fluorine substituting for oxygen in amorphous InGaZnO4 with a low density of 5.53 g/cm³, mean over 4 sites with 1 In + 1 Ga + 1 Zn around the defect's anion, Fermi level at the conduction band minimum, against ½F2 and ½O2
functional: HSE06
remark: a learned potential made the glass; not checked against measurements
formation energy at charge +1: -0.42 eV

wurtzite gallium mononitride (P63mc, #186), defect pair of a Mg dopant on a Ga site and a Be dopant on a Ga site, charge -1, spin 1/2, about C1 symmetry, nucleus: Ga with 4 N at 1.94 to 1.96 Å, 3.44 Å from the atom with the most spin
functional: DD-PBE0 on HSE06 geometries
site spin magnetisation (Voronoi-cell integration): -0.002 electrons

amorphous Sc2O3, one triplet O2 molecule, at one cell's lowest site, centred 2.32 Å from the nearest atom of the undisturbed glass, closest contact O to Sc 2.38 Å, at rest
functional: r2SCAN+rVV10
remark: a learned potential made the glass; the search can miss sites where the gas takes an electron or reacts; the gas is partly an ion, which semilocal DFT favours; some of the gas's spin passes to the glass
highest harmonic frequency from the guest-only partial Hessian: 1310 1/cm
2nd highest harmonic eigenfrequency of the guest with the glass immobilised: 320 1/cm
guest harm. vib. freq. (3rd highest, glass fixed): 270 1/cm
guest harm. vib. freq. (4th highest, glass fixed): 230 1/cm
guest harm. vib. freq. (5th highest, glass fixed): 200 1/cm
guest harm. vib. freq. (6th highest, glass fixed): 120 1/cm

polar Pca2_1 ZrO2(001) slab between the Ti faces of two TiB2(0001) electrodes shorted together, 8 cation monolayers, single-domain state, abrupt contacts to AlB2-type TiB2 strained onto the film, P defined relative to centrosymmetric cubic fluorite
functional: PBEsol on r2SCAN+rVV10 geometries
remark: the same calculation in HSE06 missed its lab check; the film became distorted at an interface
electron Schottky barrier height with polarization pointing away from the interface: 0.65 eV
n-type SBH (polarization into the interface): 0.33 eV
p-type SBH (polarization away from the interface): 3.19 eV
hole Schottky barrier height with polarization pointing toward the interface: 3.51 eV